First-principles data

- Pt3Se4Te2 [C2/m], (010) surface, 5.8 Å film: DFT-PBEsol surface energy γ 0.93 J m-2
- ScVGe2Si2 [Amm2]: MACE-MPA-0 (machine-learned potential) arithmetic mean of the Voigt and Reuss shear moduli 72.54 GPa, isotropic Young's modulus in the Voigt–Reuss–Hill (VRH) scheme 175.4 GPa
- rutile F2Mn [#136], (001) facet, slab thickness = 6.6 Å: CHGNet 0.3.0 (machine-learned potential) (remark: not the ground state) surface energy γ 0.47 J m-2
- CdO6Sn5 [#25], neutral tin vacancy (VSn) (site 3 of 3), 24 atoms/cell: r2SCAN+rVV10 N(E) within ~0.4 eV of EF 0.145 states/eV per atom
- Ga4Ti2Y [#139], (101) facet, slab thickness = 12.5 Å: DFT (LDA) surface energy γ 1.62 J m-2
- Ge4STeSe2, sheet: revTPSS calculated energy band gap 0.87 eV
- AlAu [#62], (001) facet, slab thickness = 9.4 Å: WC work function Φ 4.18 eV
- HfO2, slab cut parallel to the (001) plane, ~10 Å thick, outermost O replaced by S: DFT-PBE calculated minimum direct band gap 2.523 eV
- C15 HfV2: DFT (LDA) (remark: doubtful) N(E) within ~0.4 eV of EF 1.755 states/eV per atom
- MoTe2 [P21/m], sheet, 2 layers: PBE+D3(BJ) N(E) within ~0.2 eV of EF 0.322 states/eV per atom
- ordered Mg0.5Zn0.5O [#160], (11-20) facet, slab thickness = 6.5 Å: PET-OMat-S+D3(BJ) (machine-learned potential) surface energy γ 1.44 J m-2
- wurtzite CdTe [P63mc], (10-10) surface, 16.2 Å film: DFT (LDA) conduction band minimum below the vacuum level 4.61 eV; vs measured: CdTe (F-43m): electron affinity 4.5 eV (300 K)